At the DD-RSH-CAM with spin-orbit coupling level, ordered Cd0.75Zn0.25O (R-3m) shows a calculated excess of the least direct gap over the band gap by DD-RSH-CAM of 0.09 eV. At the DD-RSH-CAM with spin-orbit coupling level, defect chalcopyrite HgGa2S4 shows a calculated excess of the least direct gap over the band gap by DD-RSH-CAM of 0.00 eV. At the DD-RSH-CAM with spin-orbit coupling level, Rb2Si4O9 (P6_3/m) shows a calculated excess of the least direct gap over the band gap by DD-RSH-CAM of 0.37 eV. At the DD-RSH-CAM with spin-orbit coupling level, AlNb3O6 (P6_322) shows a calculated excess of the least direct gap over the band gap by DD-RSH-CAM of 0.25 eV. According to DD-RSH-CAM with spin-orbit coupling, eulytine (Bi4Si3O12) has a calculated excess of the least direct gap over the band gap by DD-RSH-CAM of 0.07 eV. At the DD-RSH-CAM with spin-orbit coupling level, LiPtRhO4 (P2_1/m) shows a calculated excess of the least direct gap over the band gap by DD-RSH-CAM of 0.00 eV. According to DD-RSH-CAM with spin-orbit coupling, ordered In0.25Al0.75P (Pmn2_1) has a calculated excess of the least direct gap over the band gap by DD-RSH-CAM of 0.14 eV. According to DD-RSH-CAM with spin-orbit coupling, Li4Al3Sb2Te2I3 (I-4m2) has a calculated excess of the least direct gap over the band gap by DD-RSH-CAM of 0.00 eV. At the DD-RSH-CAM with spin-orbit coupling level, MgAlSbTe (Pca2_1) shows a calculated excess of the least direct gap over the band gap by DD-RSH-CAM of 0.18 eV. According to DD-RSH-CAM, AlP (P6cc) has a calculated excess of the least direct gap over the band gap by DD-RSH-CAM of 0.15 eV. At the DD-RSH-CAM with spin-orbit coupling level, YCuSe2 (P3m1) shows a calculated excess of the least direct gap over the band gap by DD-RSH-CAM of 0.68 eV. According to DD-RSH-CAM, LiNdSe2 (R-3m) (remark: 4f levels left out) has a calculated excess of the least direct gap over the band gap by DD-RSH-CAM of 1.10 eV. At the DD-RSH-CAM level, alpha-Li3BN2 shows a calculated excess of the least direct gap over the band gap by DD-RSH-CAM of 0.55 eV. According to DD-RSH-CAM with spin-orbit coupling, ScGaO3 (C2/m) has a calculated excess of the least direct gap over the band gap by DD-RSH-CAM of 0.00 eV. At the DD-RSH-CAM with spin-orbit coupling level, InSe2 (C2/m) shows a calculated excess of the least direct gap over the band gap by DD-RSH-CAM of 0.31 eV. At the DD-RSH-CAM with spin-orbit coupling level, Y2BiScO6 (R-3) shows a calculated excess of the least direct gap over the band gap by DD-RSH-CAM of 0.00 eV.